RPBE//r2SCAN+rVV10 run on initially unpassivated ruthenium (0001) surface with fluorine adsorbed to an areal density of 4.0 atoms/nm², reaction F(g) → F(surface), 0.76 nm² supercell (remark: r2SCAN+rVV10 missed its lab check) finished: coverage-averaged reaction energy, 0 → this coverage = -3.71 eV
HSE06 run on hexagonal indium nitride, Mg_In (remark: this method missed its lab check) finished: upper limit of the stable charge-state range = 0.00 e, lowest thermodynamically stable charge state = -1 e
PBEsol + Landauer transport run on Σ33 (118)[1-10] symmetric tilt grain boundary in fcc Al (remark: the same calculation in r2SCAN missed its lab check) finished: Sharvin-corrected specific resistance = 0.291 fΩ m², average reflection probability R = 30.9 %, ballistic Landauer conductance per unit area = 1.062 ×10¹⁵ S/m²
r2SCAN run on AlN (wurtzite), Mg content 12.5% and Si content 12.5% of cation sites, stress-free, Al36Mg6Si6N48 SQS supercell, one configuration (remark: not checked against measurements) finished: cell length a = 3.118 angstrom, c lattice parameter = 4.989 angstrom
PBE0-D3(BJ)//ωB97X-D3(BJ) run on e + GeHI2 → H + GeI2+ + 2e (dissociative ionization, gas phase) (remark: not checked against measurements) finished: thermochemical threshold Eth(0 K) = 10.34 eV
LC-ωPBE-D3(BJ)/SMD//B3LYP-D4 run on aqueous cleavage of the Si-O bond of SiF3-OSi(CH3)3 (a cluster model of a silylated oxide or low-k film) by F⁻, 3 extra explicit H2O, [etchant] = 1 M, associative pathway (remark: this method missed its lab check; the change with temperature is unreliable) finished: log₁₀(k_TST/s⁻¹) per bond (80 °C, [etchant] = 1 M) = 5.6
optB88-vdW//PBE0-D3(BJ) run on gas-phase reaction Ti(N(CH3)2)4 → Ti(N(CH3)2)3 + N(CH3)2 (remark: not checked against measurements) finished: molar reaction enthalpy at 298 K = 341.2 kJ mol⁻¹
RPBE run on palladium monovacancy on the mixed palladium–silicon termination of Fe2P-type Pd2Si(10-10), bulk-terminated, minimum-surface-energy termination (remark: the same calculation in r2SCAN missed its lab check on pure metals' adatoms; a lower path may exist; the crystal distorts easily, so it may depend on the cell) finished: Em (⊥ [001]) = 1.29 eV, Q⊥ (E_f + Em) for diffusion perpendicular to [001], stoichiometric crystal at 300 °C = 1.59 eV
PBEsol ΔSCF on r2SCAN+rVV10 geometries run on Mo(110) slab with a p(2×1) array of O adatoms in threefold-coordinated hollows (½ monolayer), B atom (bonded to 3 F, and to O of the surface) of intact adsorbed BF3, coverage 0.89 × 10¹⁴ cm⁻² (remark: its lab check passed, but had no case like this) finished: B 1s core-level binding energy (CLBE, Fermi-level reference, aligned to one measured peak) = 193.58 eV
PBEsol on rescaled r2SCAN geometries run on molybdenum disilicide (space group I4/mmm), freestanding 0.78 nm (001) film, 6-atomic-layer slab, Si-terminated on both sides, unrelaxed spacing of 1.29 Å to the subsurface Mo layer, ordered N adlayer of 9.7 atoms/nm² on the top surface finished: DOS at EF per conductor atom = 0.582 states/(eV atom)
transition-state theory on r2SCAN+rVV10 run on amorphous-phase HfO2, reaction Hf-O + CH3OH → Hf-OCH3 + H-O of one molecule with one Hf-O bond, one typical reaction site, bond length 2.17 Å, first shell of the attacked Hf: 7 O, of the leaving O: 4 Hf at 101°, 106° and 130° to the bond (remark: not checked against measurements; a learned potential made the glass; other bonds change too; the attacked bond doesn't fully break; a higher saddle may lie on the way; no tunnelling or back reaction) finished: decadic logarithm of the kinetic prefactor in s⁻¹ with the zero-point vibrational term at 25 °C = 14.4, decadic logarithm of the kinetic prefactor in s⁻¹ with the zero-point vibrational term at 400 °C = 13.8, decadic logarithm of the kinetic prefactor in s⁻¹ with the zero-point vibrational term at 900 °C = 13.7
PBEsol with a finer k-mesh on r2SCAN+rVV10 geometries run on metal-ferroelectric-metal stack of (001)-oriented P4mm KNbO3 and Ag(001) electrodes at zero bias, 16 cation planes thick, ending in NbO2 below and KO above, fcc Ag strained to fit the film, abrupt single-domain model, polarized toward the top interface (remark: the same calculation in HSE06 missed its lab check; sensitive to the k-mesh; carriers spilled into the film in r2SCAN+rVV10, so barriers and fields reflect a pinned band edge, not the interface) finished: n-type SBH (polarization away from the interface) = -0.48 eV, electron injection barrier at the electrode to which the polarization points = 0.67 eV, hole Schottky barrier height with polarization pointing away from the interface = 2.04 eV, depth of the valence-band maximum below the electrode Fermi level (P toward the interface) = 0.88 eV
LDA run on Hf0.5Zr0.5O2 with the monoclinic P21/c structure and dual cation substitution by La (12.5%) and Nb (12.5%), stress-free, Hf12Zr12La4Nb4O64 SQS supercell, one configuration finished: one third of the trace of the static dielectric tensor at fixed strain = 21.8, smallest principal component of the clamped static dielectric tensor = 17.3, intermediate principal static κ at fixed strain = 22.7, highest principal static relative permittivity at constant strain = 25.3
RPBE//r2SCAN+rVV10 run on rearranged OH-terminated amorphous Ta2O5 after adsorption of 6.3 HF/nm², removal of one surface atom as H2O(g), 1.27 nm² supercell (remark: not checked against measurements; a rebuilt layer, which a real surface needn't reach; an upper bound; one patch of a glass that a learned potential made) finished: energy required for removal at the least strongly held site found, any ligands being taken from the surface = 0.40 eV
ωB97M-V/C-PCM//B3LYP-D4 run on the aqueous cleavage of the Si-O bond of Si(C2H5)(OH)2-OSiH3 (a cluster model of a low-k film or a silane's monolayer) by HF, 3 further explicit waters, etchant at 1 mol/L, associative path (remark: this method missed its lab check; in ωB97M-V/SMD it lies below a neighboring minimum, so is no barrier from that side) finished: relative Gibbs energy of TS1 (Si-F bond forming and H transfer, 25 °C, separated reactants taken as zero) = 73.2 kJ mol⁻¹, ΔG of TS2 vs. separated reactants (H transfer, 25 °C) = 55.0 kJ mol⁻¹, free energy of the third transition state (Si-O bond breaking) with respect to the isolated reactants at 25 °C = 43.4 kJ mol⁻¹
CCSD(T)//ωB97X-D3(BJ) run on the gas-phase ion-pair formation e⁻ + nPrNH2 → CH3CH2CHNH2⁺ + H⁻ + e⁻, parent molecule: propylamine (remark: not checked against measurements) finished: thermochemical threshold Eth(0 K) = 8.73 eV